Simulation summary

1. Al4Ir3Pt [No. 47]: LDA (VWN) density of states within about 0.2 eV of the Fermi level 0.216 states/eV per atom
2. Mg2Si2Y [No. 123], +1.6% biaxial strain in (001), no Poisson relaxation: SCAN density of states within about 0.2 eV of the Fermi level 0.312 states/eV per atom
3. Au2CaSrZn [No. 44], uniaxial strain ∥ [001]: +2%: r2SCAN-L density of states within about 0.2 eV of the Fermi level 0.458 states/eV per atom
4. YNi4Si [Cmmm]: PBEsol density of states within about 0.2 eV of the Fermi level 0.604 states/eV per atom
5. LaAuPdGe2 [I-4m2]: PBEsol+SOC density of states within about 0.2 eV of the Fermi level 0.385 states/eV per atom
6. tin ditelluride [No. 166], lattice fixed to that of TiTe2: SG4 density of states within about 0.2 eV of the Fermi level 0.633 states/eV per atom, mean Fermi velocity 6.662 10⁵ m/s
7. MnRu2Sc2Sn [No. 164]: AM05 density of states within about 0.2 eV of the Fermi level 0.544 states/eV per atom, spin polarisation near the Fermi level -52.32 %, largest spin moment on one atom 3.080 μB
8. Ag5Pd [No. 65]: optB88-vdW density of states within about 0.2 eV of the Fermi level 0.255 states/eV per atom
9. AlCu4Rh [No. 123]: PBEsol density of states within about 0.2 eV of the Fermi level 0.495 states/eV per atom, shear modulus (Hill average) 47.02 GPa, Young's modulus (Hill average) 129.3 GPa, elastic constant C11 179.5 GPa, elastic constant C12 169.4 GPa, elastic constant C13 165.6 GPa
10. Ca2PdPt [No. 225]: HSE06 density of states within about 0.2 eV of the Fermi level 0.232 states/eV per atom
11. Ta2WTi2C5 [P3m1]: HSE06 density of states within about 0.2 eV of the Fermi level 0.303 states/eV per atom
12. Ag2InSb2Sn [No. 160], uniaxial strain ∥ [0001]: -0.75%: r2SCAN density of states within about 0.2 eV of the Fermi level 0.371 states/eV per atom, energy relative to the unstrained cell 0.104 meV/atom, uniaxial stress, positive in tension -0.259 GPa
13. AlCo2Ta [No. 123]: r2SCAN+rVV10 density of states within about 0.2 eV of the Fermi level 0.633 states/eV per atom, mean Fermi velocity 4.181 10⁵ m/s
14. ZrAl2Mn3 [P4/mmm]: HSE06 density of states within about 0.2 eV of the Fermi level 0.367 states/eV per atom, spin polarisation near the Fermi level -29.18 %, shear modulus (Hill average) 50.96 GPa, Young's modulus (Hill average) 126.7 GPa, elastic constant C11 127.9 GPa, elastic constant C12 51.20 GPa
15. BRu3V [No. 221]: MS1 density of states within about 0.2 eV of the Fermi level 0.458 states/eV per atom
16. LaO4Sr [No. 8]: PBEsol+SOC (remark: doubtful: a missing or small moment may come from starting with too little spin, or none) density of states within about 0.2 eV of the Fermi level 1.101 states/eV per atom
17. HfSe2Te2V [No. 10], lattice fixed to that of HfZrSe2Te2: LAK density of states within about 0.2 eV of the Fermi level 0.339 states/eV per atom, spin polarisation near the Fermi level 46.71 %, largest spin moment on one atom 1.725 μB
18. AgCuScSi [No. 216], lattice fixed to that of ScAgCuAl: LDA density of states within about 0.2 eV of the Fermi level 0.310 states/eV per atom, mean Fermi velocity 7.465 10⁵ m/s
19. Ca2Cu2AsSb [P-6m2], +2.4% biaxial strain in the (10-10) plane, other dimensions held: r2SCAN density of states within about 0.2 eV of the Fermi level 0.123 states/eV per atom, energy relative to the unstrained cell 10.69 meV/atom, mean in-plane stress, positive in tension 3.124 GPa
20. ZrWC [P-62m]: SCAN+rVV10 density of states within about 0.2 eV of the Fermi level 0.697 states/eV per atom
21. HfS2Sn [No. 166]: PBEsol density of states within about 0.2 eV of the Fermi level 0.431 states/eV per atom, mean Fermi velocity 7.056 10⁵ m/s, shear modulus (Hill average) 20.21 GPa, Young's modulus (Hill average) 54.42 GPa, elastic constant C11 112.2 GPa, elastic constant C12 35.59 GPa
22. GeNi2SiTi2 [No. 99]: r2SCAN-L density of states within about 0.2 eV of the Fermi level 0.498 states/eV per atom
23. CuFeN [No. 129], P = 12 GPa: r2SCAN density of states within about 0.2 eV of the Fermi level 0.508 states/eV per atom, spin polarisation near the Fermi level -16.72 %, largest spin moment on one atom 3.010 μB
24. Hf2Se3Te3Ti [No. 156], P = 2 GPa: TM density of states within about 0.2 eV of the Fermi level 0.284 states/eV per atom